Simulation summary

compound	symmetry	theory	C_abs/V of a small sphere in water (400–700 nm) [μm²/μm³]	C_abs/V of a small sphere in water (700–1350 nm) [μm²/μm³]
Ga2 Pd8 Sn1	C2/m, #12	r2SCAN meta-GGA	21	5.3